Calculated properties

With DFT-r2SCAN, we obtain for LaRhSb [Pnma, #62] a bulk modulus B_0 of 98 GPa.
Calculations on NaSr3RuO6 [R-3c, #167] with DFT-r2SCAN yield a bulk modulus B_0 of 104 GPa.
With r2SCAN+U, we obtain for Co7O2(AsO6)(AsO4) [Imma, #74] a bulk modulus B_0 of 163 GPa.
Calculations on cavoite (CaV3O7) with DFT-r2SCAN yield a bulk modulus B_0 of 59 GPa.
Calculations on VCo [Pm-3m] with DFT-r2SCAN yield a bulk modulus B_0 of 211 GPa.
Calculations on Fe3Ni12Ge [P4/mmm, #123] with DFT-r2SCAN yield a bulk modulus B_0 of 211 GPa.
Calculations on ScMnRh2 [P4/mmm, #123] with DFT-r2SCAN yield a bulk modulus B_0 of 159 GPa.
Calculations on TiSnO4 [P-421m, #113] with DFT-r2SCAN yield a bulk modulus B_0 of 219 GPa.